a shorted capacitor of polar (Pca21) Hf0.5Zr0.5O2 (111) between Rh(111) electrodes (6 cation planes thick, ordered alloy, fcc Rh strained to fit the film, abrupt single-domain model, polarization counted from cubic fluorite, with 1 O added for each outermost cation at its top interface) was studied in r2SCAN+rVV10 (remark: not checked against measurements), where its up-minus-down polarization difference in n-type SBH, averaged over both electrodes equals 0.07 eV, its up-polarity energy with respect to down polarity equals -0.61 J m-2 and its top-electrode voltage needed to cancel the built-in energy bias between the two polarities, to first order equals 0.97 V. Within TASK on r2SCAN+rVV10 geometries, a wurtzite-phase Al0.67Sc0.33N (0001) layer between two grounded Ti-terminated TiN (111) contacts (8 cation planes thick, ordered alloy with zigzag chains of the rarer cation, rock-salt TiN strained to fit the film, abrupt single-domain model, with Hf in place of all the outermost cations at its top interface) (remark: not checked against measurements; the electrode is strained by up to 5.6%) is found to have an up-minus-down polarization difference in n-type SBH, averaged over both electrodes of -0.67 eV. a wurtzite-phase AlN (0001) layer between two grounded Ti-terminated TiN (111) contacts (8 cation planes thick, rock-salt TiN strained to fit the film, abrupt single-domain model, with 2/3 N added for each outermost cation at its top interface) was studied in PBEsol on r2SCAN+rVV10 geometries (remark: not checked against measurements; an electrode reconstructed), where its up-minus-down polarization difference in n-type SBH, averaged over both electrodes equals -0.20 eV and its up-polarity energy with respect to down polarity equals -3.32 J m-2. Within TASK on r2SCAN+rVV10 geometries, a shorted capacitor of polar (Pca21) ZrO2 (001) between Ti-ended TiN(111) electrodes (8 cation planes thick, rock-salt TiN strained to fit the film, abrupt single-domain model, polarization counted from cubic fluorite, with 1/2 F added for each outermost cation at its top interface) (remark: not checked against measurements; a band edge is near the Fermi level in r2SCAN+rVV10, so carriers may spill into the film; electrons in the film probably pin an interface's barrier) is found to have an up-minus-down polarization difference in n-type SBH, averaged over both electrodes of 0.51 eV. Within PBEsol on r2SCAN+rVV10 geometries, a shorted FeCAP made of (001)-oriented Pca21 Hf0.5Zr0.5O2 and (111)-oriented, titanium-terminated TiN electrodes (8 cation planes thick, ordered alloy, rock-salt TiN strained to fit the film, abrupt single-domain model, polarization counted from cubic fluorite, with 1/2 O added and 1/2 H added for each outermost cation at its top interface) (remark: not checked against measurements) is found to have an up-minus-down polarization difference in n-type SBH, averaged over both electrodes of 0.38 eV and an up-polarity energy with respect to down polarity of -0.16 J m-2. a shorted capacitor of polar (Pca21) Hf0.5Zr0.5O2 (001) on Ti-ended TiN(111) and under Ta-ended TaN(111) (8 cation planes thick, ordered alloy, rock-salt TiN and rock-salt TaN strained to fit the film, abrupt single-domain model, polarization counted from cubic fluorite) was studied in TASK on r2SCAN+rVV10 geometries (remark: not checked against measurements; an electrode reconstructed), where its up-minus-down polarization difference in n-type SBH, averaged over both electrodes equals 0.85 eV. a shorted FeCAP made of (001)-oriented Pca21 HfO2 and (111)-oriented, titanium-terminated TiN electrodes (8 cation planes thick, rock-salt TiN strained to fit the film, abrupt single-domain model, polarization counted from cubic fluorite, with 1/2 F added for each outermost cation at its top interface) was studied in TASK on r2SCAN+rVV10 geometries (remark: not checked against measurements), where its up-minus-down polarization difference in n-type SBH, averaged over both electrodes equals -0.41 eV. Within TASK on r2SCAN+rVV10 geometries, a short-circuited metal-insulator-metal stack (metal: Pt(111), insulator: wurtzite Al0.67Sc0.33N(0001)) (8 cation planes thick, ordered alloy with zigzag chains of the rarer cation, fcc Pt strained to fit the film, abrupt single-domain model, with Ta in place of the metal of the electrode's first plane at its top interface) (remark: not checked against measurements; an electrode reconstructed) is found to have an up-minus-down polarization difference in n-type SBH, averaged over both electrodes of 0.35 eV.